Calculated properties

PBEsol ΔSCF on HSE06+D3(BJ) geometries predicts that a Si atom (bonded to 3 O at 1.65 to 1.66 Å and 1 Si at 2.42 Å; 1.4 Å from the defect's centre; 3.3 Å into the amorphous SiO2 from the interface) at an O vacancy (charge 0; 2.7 Å into the amorphous SiO2 from the interface) in a stack of amorphous SiO2 on monolayer MoS2 (remark: atoms' shifts narrowly missed their lab check; one small model of the interface; the frozen core made Si's shifts 12% too large in test molecules) has a Si 2p binding energy shift with respect to the same atom without the defect of -0.64 eV, a Si 2p ΔBE, initial-state part (with defect minus without, same atom) of -0.21 eV and a final-state contribution to the Si 2p core-level shift relative to the same atom without the defect of -0.43 eV.

DD-PBE0 on HSE06 geometries gives the H–C complex (H_i–C_B) in cubic BN (charge -1, spin 1/2, about Cs symmetry, nucleus: B with 4 N at 1.54 to 1.57 Å, 2.43 Å from the atom with the most spin, mean of 2 alike) (remark: this charge is never the stable one) an a_iso(¹¹B) of 17.0 MHz, an axial part b of the boron-11 hyperfine tensor (where A∥ = a + 2b) of 1.94 MHz, a ¹¹B quadrupolar coupling constant C_Q of -0.14 MHz and a Voronoi spin population of the atom of 0.021 electrons.

optB88-vdW on rev-vdW-DF2 geometries gives an ordered monolayer of the amine C4H11N (R-NH2 → RNH2*, R = butyl) on bare tetragonal SrTiO3(001), TiO2-ended (3.3 molecules per nm², 1 per cell) (remark: not checked against measurements) an energy of reaction per attached molecule starting from the unfunctionalised substrate and the gas (negative if downhill) of -1.65 eV.

TASK predicts that N_O with an additional H near the a-SiO2/a-InGaZnO4 interface, model 2 (1.5 Å into the amorphous InGaZnO4 from interface 1) (remark: one site in one model; the glass itself may hold the carrier; the passivant doesn't stay bonded at the defect; includes a wider rearrangement of the stack; an unsure charge correction; the same calculation in HSE06 missed its lab check) has a +5/0 CTL referenced to the VBM of amorphous InGaZnO4 of 0.61 eV.